* Si(111) with one Si-H bond per outermost atom, of which 0.9 per nm² are converted to Si-I, recoil ejection of I from the surface, I recoil perpendicular to and away from the surface, outermost site, 1 I–Si surface bond, cell area 1.15 nm², 0 K: r2SCAN (remark: Bader's method divides the host's own bonds unreliably) average Bader charge on the bonded Si neighbours prior to recoil 0.22 e